HSE06-D3(BJ)//r2SCAN+rVV10 run on aminated m-HfO2(001) with 3.8 bridging NH2 and 3.8 bridging OH per nm², etch step *Hf + *NH2 + HF(g) + NH3(g) → *Hf-F + NH3(g) + NH3(g) (HF turning NH2 into NH3, with NH3 as the proton's relay), periodic surface cell, 1.06 nm² in area (remark: not checked against measurements; a better way to the gas may need less; a lower path may exist; the surface is metastable, as it has a lower form) finished: overall energy barrier, desorption included (largest energy rise from any state to any later state) = 1.63 eV
r2SCAN+rVV10 run on polar Pca2₁ phase of ZrO2 with 6.25 cat.% La and compensating vacancies on 1.56% of O sites, (111)-oriented film at +1% biaxial strain, single Zr30La2O63 special quasirandom structure finished: effective coordination number of La = 6.6, average bond distance of La to its bonded neighbors = 2.404 Å, effective coordination number of Zr = 6.5, average bond distance of Zr to its bonded neighbors = 2.149 Å, effective coordination number of O = 3.3, average bond distance of O to its bonded neighbors = 2.154 Å
r²SCAN run on reduced-density amorphous InGaZnO4 (ρ = 5.24 g cm⁻³), Ga atom (with a share of the trapped electrons; neighbours O at 1.91, 1.92 and 1.92 Å; nearest metal Zn at 2.51 Å; 1.6 Å from the defect) at an O vacancy (charge 0; the missing O was bonded to 1 Ga and 3 Zn; nearest metals Ga at 1.6 Å, Zn at 1.7 Å, Zn at 2.5 Å, Zn at 2.6 Å and Zn at 3.7 Å) (remark: not checked against measurements; a learned potential made the glass; with the core hole its sign may differ) finished: initial-state Ga 1s core-level shift (CLS) from the mean Ga binding energy in the defect-free film = 0.08 eV, initial-state chemical shift of the Ga 1s XPS binding energy from the same atom's defect-free value = -0.20 eV
PBEsol at r2SCAN's lattice run on C-type Y2O3, H_i defect, charge -1, C3 symmetry, local vibrational mode: the highest of 2, 2-fold degenerate finished: ν_harm = 1086 cm-1
HSE06 run on corundum-type Ga2O3, Zn_Ga defect (remark: a charge may not be stable; the host's gap may be too narrow; not checked against measurements) finished: charge-state transition level (+/0) referenced to the VBM = 0.57 eV, charge-state transition level (+/0) under the CBM = 4.07 eV, charge-state transition level (0/−) referenced to the VBM = 0.72 eV, charge-state transition level (0/−) under the CBM = 3.91 eV; vs lab value: Ga2O3 (β, C2/m): defect level above the valence band = 0.79 eV (film, for Zn, deep acceptor, Zn on Ga site, Mg-Zn co-doped, optical absorption)
r²SCAN run on interstitial H in a stack of amorphous HfO2 and amorphous SiO2 between TiN(001) electrodes with 1.7 more O per nm², 3.2 Å inside the electrode from interface 1 (with the amorphous HfO2), 8.6×10¹³ per cm² (remark: one site in one model; not checked against measurements) finished: ΔEf at the gate-electrode Fermi level, H2 molecules as reference = 2.33 eV
HSE06 + transition-state theory with a kT/h prefactor run on near-interfacial V_O in an amorphous ZrO2/SiO2 bilayer, both layers amorphous, 2.0 Å into the amorphous ZrO2 from interface 1, total charge +1, reaction: H in the O vacancy → the vacancy + H on a nearby anion (remark: one path at one site in one model; the products have a lower arrangement; not checked against measurements) finished: log10 of the reverse-reaction rate per second with zero-point vibrational energy correction, 125 °C = 9.6, log10 of the reverse-reaction rate per second with zero-point vibrational energy correction, 400 °C = 11.2
r2SCAN + transition-state theory run on H_i in a-In-Ga-Zn-O (In:Ga:Zn = 1:2:1), simulation cell of 171 atoms, sample ID 3 (remark: a learned potential made the glass; not checked against measurements) finished: H/D diffusivity ratio, DH/DD, at 100 °C = 3.7, H/D diffusivity ratio, DH/DD, at 200 °C = 2.5, H/D diffusivity ratio, DH/DD, at 300 °C = 2.1, H/D diffusivity ratio, DH/DD, at 400 °C = 1.9